{"formula": "Ba2CaPt2", "sg": "P4/mbm", "xc": "DFT-r2SCAN", "reflectivity for light of wavelength 450 nm [%]": 39, "reflectivity for light of wavelength 550 nm [%]": 36, "reflectivity for light of wavelength 633 nm [%]": 35, "reflectivity for light of wavelength 650 nm [%]": 35}